[r2SCAN] hexagonal WC [P-6m2], -3% uniaxial strain along [11-20]: density of states within about 0.2 eV of the Fermi energy = 0.121 states/eV per atom, strain-induced change in total energy = 20.44 meV atom⁻¹, applied uniaxial stress (σ > 0 for tension) = -21.68 GPa
[r2SCAN] PtNiAl3 [P3m1]: density of states within about 0.2 eV of the Fermi energy = 0.192 states/eV per atom, Voigt–Reuss–Hill shear modulus = 88.22 GPa, polycrystalline Young's modulus (Hill) = 222.3 GPa, elastic stiffness constant C11 = 254.7 GPa, elastic stiffness constant C12 = 99.14 GPa, elastic stiffness constant C13 = 92.25 GPa
[PBEsol] Zn3Sb2 [C2/m], -2.4% biaxial strain in the (010) plane: density of states within about 0.2 eV of the Fermi energy = 0.059 states/eV per atom, strain-induced change in total energy = 9.085 meV atom⁻¹, avg. in-plane stress (+ = tension) = -2.392 GPa
[r2SCAN] MoCs2Br5I [I4mm], -0.75% biaxial strain in the (001) plane: density of states within about 0.2 eV of the Fermi energy = 0.648 states/eV per atom, spin polarization ratio near the Fermi energy = 100 %, largest atomic spin magnetic moment = 1.802 μB
[rev-vdW-DF2] FeMn [P-3m1]: density of states within about 0.2 eV of the Fermi energy = 1.122 states/eV per atom
[r2SCAN] NiIr2 [P-3m1], -1.5% biaxial strain in the (11-20) plane: density of states within about 0.2 eV of the Fermi energy = 1.123 states/eV per atom, ⟨v_F⟩ = 4.473 10⁵ m/s, strain-induced change in total energy = 12.30 meV atom⁻¹, avg. in-plane stress (+ = tension) = -10.30 GPa
[PBEsol] Co5Zr [Cmmm]: density of states within about 0.2 eV of the Fermi energy = 0.902 states/eV per atom, spin polarization ratio near the Fermi energy = -45.02 %, Voigt–Reuss–Hill shear modulus = 89.84 GPa, polycrystalline Young's modulus (Hill) = 234.6 GPa, largest atomic spin magnetic moment = 1.377 μB, ΔE (vs. F-43m phase) = 54.82 meV atom⁻¹
[r2SCAN] CoMo7 [R-3m] (remark: not the ground state): density of states within about 0.2 eV of the Fermi energy = 0.683 states/eV per atom, spin polarization ratio near the Fermi energy = 25.39 %, Voigt–Reuss–Hill shear modulus = 110.1 GPa, polycrystalline Young's modulus (Hill) = 288.7 GPa, elastic stiffness constant C11 = 402.7 GPa, elastic stiffness constant C12 = 183.3 GPa
[BEEF-vdW] FeY2O4 [I4/mmm]: density of states within about 0.2 eV of the Fermi energy = 0.316 states/eV per atom, spin polarization ratio near the Fermi energy = -56.91 %, largest atomic spin magnetic moment = 2.442 μB
[OFR2] AuV2 [I4/mmm]: density of states within about 0.2 eV of the Fermi energy = 0.675 states/eV per atom, ⟨v_F⟩ = 3.430 10⁵ m/s
[PBEsol+D3(BJ)] BaSr5 [P4/mmm], on the lattice of Sr5Ca: density of states within about 0.2 eV of the Fermi energy = 1.039 states/eV per atom
[MGGAC] MoSc2S [R-3m]: density of states within about 0.2 eV of the Fermi energy = 0.645 states/eV per atom, ⟨v_F⟩ = 2.631 10⁵ m/s, spin polarization ratio near the Fermi energy = -5.08 %, largest atomic spin magnetic moment = 0.798 μB
[WC] TiYF6 [Fm-3m], -1% biaxial strain in the (110) plane: density of states within about 0.2 eV of the Fermi energy = 0.854 states/eV per atom, spin polarization ratio near the Fermi energy = 100 %, largest atomic spin magnetic moment = 0.877 μB
[vdW-DF2] LaCa3Te4 [Cmmm], on the lattice of Ca3LaSe4: density of states within about 0.2 eV of the Fermi energy = 0.239 states/eV per atom
[BLYP] In4NPSb2 [R3m]: density of states within about 0.2 eV of the Fermi energy = 0.168 states/eV per atom
[MVS] Ag2BaGe2 [I4/mmm], +0.8% uniaxial strain along [100]: density of states within about 0.2 eV of the Fermi energy = 0.362 states/eV per atom